Calculated properties

With r2SCAN ΔSCF on HSE06 geometries, we obtain for a Si atom (bonded to 2 O at 1.64 Å, 1 N at 1.68 Å and 1 Si at 2.29 Å; bonded to the added N; 0.6 Å into the Si from the interface) at a regular Si-Si bond with added NH (charge 0; 1.2 Å into the Si from the interface) in a stack of model 3 of the SiO₂/Si(001) interface (remark: atoms' shifts narrowly missed their lab check; one small model of the interface; the frozen core made Si's shifts 12% too large in test molecules) a core-level Si 2p binding-energy shift (relative to the mean line inside the Si without the defect) of 2.05 eV.
Calculations on a Si atom (bonded to 3 C at 1.82 to 1.83 Å; 2.1 Å from the defect's centre; 6.1 Å into the 4H-SiC from the interface at the C face (000-1) of 4H-SiC) at a C vacancy (charge +2; 6.4 Å into the 4H-SiC from the interface at the Si face (0001) of 4H-SiC) in a stack of SiO2 on the polar faces of 4H-SiC with r2SCAN ΔSCF on HSE06 geometries (remark: atoms' shifts narrowly missed their lab check; one small model of the interface; the frozen core made Si's shifts 12% too large in test molecules) yield a core-level Si 2p binding-energy shift (relative to the same atom without the defect) of 1.05 eV.
With PBEsol ΔSCF on HSE06 geometries, we obtain for a Si atom (bonded to 3 O at 1.62 to 1.68 Å and 1 Si at 2.60 Å; 1.4 Å from the defect's centre; 3.2 Å into the amorphous SiO2 from the interface) at an O vacancy (charge 0; 3.4 Å into the amorphous SiO2 from the interface) in a stack of monoclinic HfO2(001) on amorphous SiO2 (remark: atoms' shifts narrowly missed their lab check; one small model of the interface; the frozen core made Si's shifts 12% too large in test molecules) a core-level Si 2p binding-energy shift (relative to the same atom without the defect) of -0.61 eV, an initial-state part of the Si 2p shift (relative to the same atom without the defect) of -0.05 eV and a final-state (screening) part of the Si 2p shift (relative to the same atom without the defect) of -0.56 eV.
Calculations on a Si atom (bonded to 4 Si at 2.31 to 2.35 Å; 2.8 Å from the defect's centre; 5.1 Å into the Si from the interface) at interstitial H (charge +1; 5.4 Å into the Si from the interface) in a stack of Si(001)–Si₄O₅N₂ interface with HSE06 ΔSCF (remark: atoms' shifts narrowly missed their lab check; one small model of the interface; the frozen core made Si's shifts 12% too large in test molecules) yield a core-level Si 2p binding-energy shift (relative to the same atom without the defect) of 0.43 eV.
With r2SCAN ΔSCF on HSE06 geometries, we obtain for a Si atom (bonded to 1 H at 1.49 Å, 2 O at 1.63 Å and 1 Si at 2.44 Å; bonded to the added H; 0.5 Å into the amorphous SiO2 from the Si/SiO2 interface at the channel's upper face) at interstitial H (charge 0; spin moment 1 μB; 1.4 Å into the amorphous SiO2 from the Si/SiO2 interface at the channel's upper face) in a stack of Si(001)/SiO₂/HfO₂ stack (remark: atoms' shifts narrowly missed their lab check; one small model of the interface; the mean of any spin-split line; the frozen core made Si's shifts 12% too large in test molecules; includes this model's interface dipole) a core-level Si 2p binding-energy shift (relative to the mean line inside the Si without the defect) of 2.20 eV.
With r2SCAN ΔSCF on HSE06 geometries, we obtain for a Si atom (bonded to 1 H at 1.64 Å, 3 Si at 2.33 to 2.34 Å and 1 Ge at 2.56 Å; bonded to the added H; 0.4 Å into the Si0.5Ge0.5 from the interface) at interstitial H (charge -1; 0.5 Å into the Si from the interface) in a stack of epi-Si₀.₅Ge₀.₅ on (001) Si with no strain relaxation (remark: atoms' shifts narrowly missed their lab check; one small model of the interface; the frozen core made Si's shifts 12% too large in test molecules) a core-level Si 2p binding-energy shift (relative to the mean line inside the Si0.5Ge0.5 without the defect) of -0.46 eV.
With r2SCAN ΔSCF, we obtain for a Ti(Si)-Cᵢ pair in 4H-silicon carbide (No. 186) (4H polytype, charge +2, on the Si site with 4 C at 1.88 to 1.89 Å and the C site with 4 Si at 1.89 Å, atom: Si with 4 C at 1.84 to 1.89 Å, 1.9 Å from the defect) (remark: such values missed their lab check; the frozen core may make Si's shifts 10 to 20% too large) a core-level Si 2p binding-energy shift (relative to the same site in the perfect crystal) of 1.16 eV, a core-level Si 2p binding-energy shift (relative to the mean over Si's sites in the perfect crystal) of 1.18 eV, an initial-state part of the Si 2p shift (relative to the same site in the perfect crystal) of 1.21 eV and a final-state (screening) part of the Si 2p shift (relative to the same site in the perfect crystal) of -0.05 eV.